First-principles data

Within HISS, the arsenic-phosphorus pair (As_Ge–P_Ge) in diamond-cubic germanium (space group Fd-3m) (total magnetization (μB): 0 for q = +2, 1 for q = +1) (remark: the pair isn't bound at some charges; this method missed its lab check) is found to have an ε(2+/+) − E_v of 0.37 eV and an E_c − ε(2+/+) of 0.69 eV. The manganese interstitial (Mn_i) in hafnium zirconate (space group Cmmm) was studied in DD-RSH-CAM (remark: a lower state may be missing; less sure for a partly filled d or f shell; an unsure finite-size correction; the carriers may be the host's own; a charge may not be stable; this method missed its lab check), where its ε(5+/4+) − E_v equals 1.05 eV and its E_c − ε(5+/4+) equals 5.47 eV. The zirconium-hydrogen pair (Zr_Si–H_i) in low quartz (silicon dioxide) (total magnetization (μB): 0 for q = +1, 1 for q = 0) was studied in HISS (remark: one charge is never the lowest (negative U); this method missed its lab check), where its ε(+/0) − E_v equals 6.30 eV and its donor ionization energy (+/0) equals 2.68 eV. Within r²SCAN+rVV10 with HSE06 band edges, the phosphorus interstitial (P_i) in gallium aluminum antimonide (GaAlSb2) (space group P-4m2) (ordered alloy) (remark: a lower state may be missing; spin-orbit coupling matters here, and is left out; a charge may not be stable) is found to have an ε(+/0) − E_v of 0.39 eV, a donor ionization energy (+/0) of 0.70 eV, an acceptor ionization energy (0/−) of 0.52 eV and an E_c − ε(0/−) of 0.57 eV. Within r²SCAN with HSE06 band edges, K on Si's site in HfSiO4 (space group I41/amd) (remark: a charge may not be stable; the host's gap may be too narrow; the carriers probably lie mostly on the host's atoms) is found to have an ε(+/0) − E_v of 2.31 eV, a donor ionization energy (+/0) of 4.94 eV, an acceptor ionization energy (0/−) of 2.41 eV and an E_c − ε(0/−) of 4.84 eV. Within HSE06 hybrid DFT, the vacancy-fluorine pair (V_Si–F_i) in 4H-carborundum (space group P63mc) (Si(k) site, total magnetization 1 μ_B (q = -2) and 0 μ_B (q = -3)) is found to have an ε(2−/3−) − E_v of 2.91 eV and an E_c − ε(2−/3−) of 0.23 eV. Within rev-vdW-DF2, substitutional point defect Hf_N in an unsupported h-BN monolayer (remark: its spin or shape changed in this method; such values missed their lab check) is found to have an ε(2+/+) − E_v of -1.74 eV and a (+2/+1) charge transition level relative to the vacuum level of -7.71 eV. Within HSE06 hybrid DFT, Hf on Zn's site in MgZn3Se4 (space group P-43m) (an ordered alloy) (remark: spin-orbit coupling matters here, and is left out; less sure for a partly filled d or f shell; the host's gap may be too narrow) is found to have an ε(2+/+) − E_v of 1.84 eV and an E_c − ε(2+/+) of 0.80 eV. Within HSE06 hybrid DFT, phosphorus-site germanium (Ge_P) in gallium aluminum phosphide (GaAl3P4) (space group P-43m) (ordered alloy) (remark: not checked against measurements) is found to have an ε(+/0) − E_v of 0.24 eV, a donor ionization energy (+/0) of 2.07 eV, an acceptor ionization energy (0/−) of 0.73 eV and an E_c − ε(0/−) of 1.58 eV. Al on Zn's site next to interstitial O in InGaZnO4 (space group P2/m) (with its cations ordered, net spin 1 μB at charge 0 and 0 μB at charge -1) was studied in HISS (remark: one charge is never the lowest (negative U); this method missed its lab check), where its acceptor ionization energy (0/−) equals 2.27 eV and its E_c − ε(0/−) equals 1.78 eV. Within r2SCAN meta-GGA, the magnesium-silicon pair (Mg_Si–Si_N) in beta-trisilicon tetranitride (N site type: 3 × Si at mean 1.73 Å, spin polarization 1 μB at q = 0 and 0 μB at q = -1, metastable minimum used for q = 0) (remark: it has rearranged away from the named sites; this method missed its lab check) is found to have an acceptor ionization energy (0/−) of 3.00 eV and an E_c − ε(0/−) of 1.99 eV. Se on F's site in alpha-AlF3 (space group R-3c) was studied in DD-RSH-CAM (remark: the host's gap may be too wide; this method missed its lab check), where its ε(3+/+) − E_v equals 6.35 eV, its E_c − ε(3+/+) equals 9.18 eV, its ε(+/0) − E_v equals 7.43 eV, its donor ionization energy (+/0) equals 8.10 eV, its acceptor ionization energy (0/−) equals 10.06 eV and its E_c − ε(0/−) equals 5.46 eV. The ruthenium interstitial (Ru_i) in zircon-type ZrSiO4 was studied in DD-RSH-CAM (remark: a lower state may be missing; less sure for a partly filled d or f shell; an unsure finite-size correction; the carriers may be the host's own; a charge may not be stable; this method missed its lab check), where its ε(5+/4+) − E_v equals 1.02 eV and its E_c − ε(5+/4+) equals 6.98 eV. Within r²SCAN with HSE06 band edges, the boron interstitial (B_i) in gallium aluminum phosphide (Ga3AlP4) (space group P-43m) (ordered alloy) (remark: a lower state may be missing; a charge may not be stable) is found to have an ε(3+/+) − E_v of 0.15 eV, an E_c − ε(3+/+) of 2.14 eV, an ε(+/0) − E_v of 1.50 eV, a donor ionization energy (+/0) of 0.78 eV, an acceptor ionization energy (0/−) of 1.58 eV and an E_c − ε(0/−) of 0.70 eV. Within r²SCAN with HSE06 band edges, the gold interstitial (Au_i) in Y3Al5O12 garnet (remark: a lower state may be missing; spin-orbit coupling matters here, and is left out; less sure for a partly filled d or f shell; a charge may not be stable; an unsure finite-size correction; the carriers may be the host's own; the host's gap may be too narrow) is found to have an ε(5+/3+) − E_v of 0.11 eV and an E_c − ε(5+/3+) of 6.14 eV. C on O's site next to Ca on Al's site in α-Al2O3 (space group R-3c) (in its lowest form at each charge) was studied in HSE06 hybrid DFT (remark: the pair may not be bound; not checked against measurements), where its ε(−/2−) − E_v equals 4.71 eV, its pressure coefficient of the (-1/-2) charge transition level with respect to the valence band edge equals 17 meV/GPa and its d(E_C − E_T)/dp, -1/-2 level equals 34 meV/GPa. Within HSE06 hybrid DFT, indium-site lithium (Li_In) in indium aluminum phosphide (InAl3P4) (space group P-43m) (ordered alloy) (remark: the host's gap may be too narrow) is found to have an acceptor ionization energy (0/−) of 0.45 eV, an E_c − ε(0/−) of 1.95 eV, an ε(−/2−) − E_v of 0.88 eV and an E_c − ε(−/2−) of 1.53 eV. Within r²SCAN+rVV10 with HSE06 band edges + a hydrogenic model with r²SCAN's band mass, the magnesium interstitial (Mg_i) in BiSbTe3 (space group P2/m) (ordered alloy) (remark: an unsure finite-size correction; a lower state may be missing; spin-orbit coupling matters here, and is left out; this method missed its lab check) is found to have an ε(2+/+) − E_v of 0.60 eV, an E_c − ε(2+/+) of 0.00 eV, an ε(+/0) − E_v of 0.60 eV and a donor ionization energy (+/0) of 0.00 eV. The titanium interstitial (Ti_i) in Al4Sb3As (space group P-43m) (ordered alloy) was studied in r²SCAN+rVV10 with HSE06 band edges (remark: a lower state may be missing; spin-orbit coupling matters here, and is left out; less sure for a partly filled d or f shell), where its ε(2+/+) − E_v equals 0.38 eV and its E_c − ε(2+/+) equals 1.05 eV. Within DD-r²SCAN, Ag on Zr's site in monoclinic ZrO2 (space group P21/c) (net spin 1 μB at charge -2 and 0 μB at charge -3) is found to have an ε(2−/3−) − E_v of 3.17 eV and an E_c − ε(2−/3−) of 2.84 eV. Within r²SCAN+rVV10 with HSE06 band edges, the chromium interstitial (Cr_i) in 2H-molybdenum(IV) selenide (remark: a lower state may be missing; less sure for a partly filled d or f shell; a charge may not be stable) is found to have an ε(2+/+) − E_v of 0.17 eV and an E_c − ε(2+/+) of 1.22 eV. Within r2SCAN meta-GGA, the sodium-titanium pair (Na_Mg–Ti_Mg) in rock-salt magnesia (lowest-energy configuration for each charge state) (remark: not checked against measurements) is found to have an ε(+/0) − E_v of 3.03 eV, a pressure coefficient of the (+1/0) charge transition level with respect to the valence band edge of 2 meV/GPa and a d(E_C − E_T)/dp, +1/0 level of 59 meV/GPa. Within HSE06 hybrid DFT, CH on Se's site in free-standing monolayer 1T-SnSe2 (remark: such values missed their lab check) is found to have an ε(+/−) − E_v of 0.83 eV, an E_c − ε(+/−) of 0.69 eV and a (+1/-1) charge transition level relative to the vacuum level of -5.75 eV. Within HISS, the tin-hydrogen pair (Sn_Hf–H_i) in monoclinic hafnium dioxide (μ_tot(q = -1) = 0 μB, μ_tot(q = -2) = 1 μB, q = -1 in a metastable atomic configuration) (remark: one charge is never the lowest (negative U); the pair isn't bound at some charges; this method missed its lab check) is found to have an ε(−/2−) − E_v of 5.69 eV and an E_c − ε(−/2−) of 0.89 eV. Ca on Ga's site next to a vacancy of Ga in β-Ga2O3 (space group C2/m) (on the Ga site with 4 O neighbours at a mean 1.84 Å and the Ga site with 6 O neighbours at a mean 2.00 Å, net spin 1 μB at charge -1 and 0 μB at charge -2) was studied in HSE06 hybrid DFT (remark: one charge is never the lowest (negative U)), where its ε(−/2−) − E_v equals 2.50 eV and its E_c − ε(−/2−) equals 1.71 eV. a single-atom Al adsorbate on free-standing puckered GeS monolayer was studied in dielectric-dependent range-separated hybrid r²SCAN (remark: the same atoms are lower as another defect; such values missed their lab check), where its ε(+/0) − E_v equals 2.01 eV, its donor ionization energy (+/0) equals 1.45 eV, its (+1/0) charge transition level relative to the vacuum level equals -4.14 eV, its acceptor ionization energy (0/−) equals 2.16 eV, its E_c − ε(0/−) equals 1.30 eV and its (0/-1) charge transition level relative to the vacuum level equals -3.98 eV. Within r²SCAN with HSE06 band edges, carbon-site antimony (Sb_C) in silicon carbodiimide nitride (space group Aea2) (remark: an unsure finite-size correction; the carriers may be the host's own; a charge may not be stable; the host's gap may be too narrow; this method missed its lab check) is found to have an ε(2−/3−) − E_v of 5.04 eV and an E_c − ε(2−/3−) of 0.73 eV. The selenium-zinc pair (Se_Si–Zn_Si) in c-elemental silicon (lowest-energy configuration for each charge state) was studied in DD-r²SCAN, where its ε(+/0) − E_v equals 0.03 eV, its pressure coefficient of the (+1/0) charge transition level with respect to the valence band edge equals -6 meV/GPa and its d(E_C − E_T)/dp, +1/0 level equals -11 meV/GPa. Ru_Mo defect in a free-standing 2H-MoS2 monolayer was studied in HSE06 hybrid DFT (remark: a charge is only barely stable; such values missed their lab check), where its acceptor ionization energy (0/−) equals 2.12 eV, its E_c − ε(0/−) equals 0.10 eV and its (0/-1) charge transition level relative to the vacuum level equals -4.26 eV. Within r2SCAN meta-GGA, interstitial Ir in a-C:H (36 at.% H) (ensemble mean over amorphous models, lowest-energy site in each) (remark: not checked against measurements; the glass is a bond-switching model; charge or spin leaves the guest in some cells) is found to have an acceptor ionization energy (0/−) of 1.49 eV. Within G0W0@r²SCAN + r²SCAN relaxation energies, Pt on Li's site in ferroelectric LiNbO3 (space group R3c) (remark: spin-orbit coupling matters here, and is left out; less sure for a partly filled d or f shell; the host's gap is unsure; not converged with the cell's size; not checked against measurements) is found to have an ε(3+/+) − E_v of 3.42 eV and an ε(+/−) − E_v of 3.50 eV. The cadmium-magnesium pair (Cd_Ga–Mg_Ga) in wurtzite gallium(III) nitride (total magnetization (μB): 2 for q = 0, 1 for q = -1) was studied in HISS (remark: this method missed its lab check), where its acceptor ionization energy (0/−) equals 0.59 eV and its E_c − ε(0/−) equals 3.47 eV.